Crystal; Space group; Theory; Result
CrAu3; Pm-3m, No. 221; r²SCAN; "shear modulus 26.7 GPa; Young's modulus 75.3 GPa; Poisson ratio 0.41; density 15.6 g/cm³; hydrostatic bulk modulus 138 GPa; universal anisotropy index 0.47"
CrBr2Cl; C2/m; r2SCAN+U+rVV10; "site moments (Cr) 2.80 μB; site moments (Br) -0.05 μB"
LaNiPdAs2; P4/nmm, No. 129; r²SCAN; "elastic constant (C11) 182 GPa; elastic constant (C12) 84.2 GPa; elastic constant (C13) 91.0 GPa; elastic constant (C33) 196 GPa; elastic constant (C44) 64.9 GPa; elastic constant (C66) 41.2 GPa"
Hf2ZrRu3; P4/mmm, No. 123; r²SCAN; "interband ε2 (0.5 eV) 24; interband ε2 (0.75 eV) 37; interband ε2 (1 eV) 26; interband ε2 (1.25 eV) 24; interband ε2 (1.5 eV) 22; interband ε2 (2 eV) 23"
BaCa2Ag3; P4/mmm, No. 123; r²SCAN; bulk modulus 35 GPa
CuS2Cl6; P-1, No. 2; r2SCAN+rVV10; "electron mass (at 6° from [111]) 4.0 m_e; electron mass (at 10° from [01−1]) 5.7 m_e; electron mass (at 17° from a) 28 m_e"
C13H17NO; P2_1, No. 4; r2SCAN+rVV10; "electrons per atom (filled shells, N 2p) 3.8; band centre from the valence band top (filled shells, N 2p) -4.79 eV"
C16H34Cu2N8O2PtS4; P-1, No. 2; r2SCAN+rVV10 shifted to the HSE06 gap; "refractive index at long wavelengths 1.78; electronic permittivity 3.18; refractive index at 589 nm 1.83; birefringence at long wavelengths 0.195; birefringence at 589 nm 0.220; Abbe number 24"
Y6N5; C2/m; r²SCAN; "electrons per atom (filled shells, Y 4d) 1.6; band centre from the Fermi level (filled shells, Y 4d) -3.01 eV; electrons per atom (filled shells, N 2p) 4.2; band centre from the Fermi level (filled shells, N 2p) -3.40 eV"
YMg4Au5; P4/mmm; r²SCAN; "plasma frequency 6.73 eV; rms Fermi velocity 9.51 ×10⁵ m/s; resistivity times mean free path 10.9 ×10⁻¹⁶ Ω m²; lowest plasma frequency 6.23 eV; highest plasma frequency 6.97 eV; resistivity times mean free path along best axis 10.1 ×10⁻¹⁶ Ω m²"
Sc3Co2In; P4/mmm; r²SCAN; "states at the Fermi level per eV per atom of its element (Sc 3d) 0.36; states at the Fermi level per eV per atom of its element (Co 3d) 0.13; states at the Fermi level per eV per atom of its element (In 5s) 0.018; states at the Fermi level per eV per atom of its element (In 5p) 0.23"
CsYFeCl6; C2, No. 5; r2SCAN+U+rVV10; electron mass (at 7° from the normal to the bc plane) 11 m_e
Ac(BH4)3; Fm-3c; r²SCAN; mean electron effective mass 0.78 electron masses
LaY5Ag6; Cmmm; r²SCAN; "elastic constant (C11) 108 GPa; elastic constant (C12) 46.0 GPa; elastic constant (C13) 52.0 GPa; elastic constant (C22) 107 GPa; elastic constant (C23) 52.6 GPa; elastic constant (C33) 102 GPa"
C42H30N2O2; P-1, No. 2; HSE06; "calculated least direct gap 2.78 eV; calculated band gap with spin-orbit coupling 2.65 eV"
CaFeSi3; I4mm; r²SCAN; "interband ε2 (0.5 eV) 98; interband ε2 (0.75 eV) 63; interband ε2 (1 eV) 34; interband ε2 (1.25 eV) 32; interband ε2 (1.5 eV) 30; interband ε2 (2 eV) 19"